Calculated properties

1. a-GaZnO (Ga:Zn = 1:5), Zn atom (bonded to 4 O; 3.12 Å from the defect) at an O vacancy holding one H (charge +1; as H on metal; the missing O was bonded to 1 Ga and 2 Zn; nearest metals Zn at 1.7 Å, Zn at 1.9 Å, Ga at 2.4 Å, Zn at 2.8 Å and Zn at 2.8 Å): DFT (r2SCAN) (remark: such values missed their lab check; a learned potential made the glass) quadrupole coupling C_Q of ⁶⁷Zn 28.3 MHz, field-gradient asymmetry η 0.09
2. a-GaZnO (Ga:Zn = 1:2), Zn atom (bonded to 4 O at 1.90 to 2.09 Å), pristine structure from quench run 5: DFT (r2SCAN) (remark: such values missed their lab check; a learned potential made the glass) quadrupole coupling C_Q of ⁶⁷Zn 26.4 MHz, field-gradient asymmetry η 0.47
3. a-InZnO (In:Zn = 1:2), Zn atom (neighbours O at 1.99, 2.08, 2.11 and 2.20 Å; H at 1.62 Å; nearest metal Zn at 3.05 Å; 1.62 Å from the defect) at an O vacancy holding two H (charge 0; as two H on metals; the missing O was bonded to 1 In and 3 Zn; nearest metals Zn at 1.8 Å, In at 1.8 Å, Zn at 2.2 Å, Zn at 2.7 Å and In at 3.2 Å): DFT (r2SCAN) (remark: such values missed their lab check; a learned potential made the glass) quadrupole coupling C_Q of ⁶⁷Zn -22.2 MHz, field-gradient asymmetry η 0.74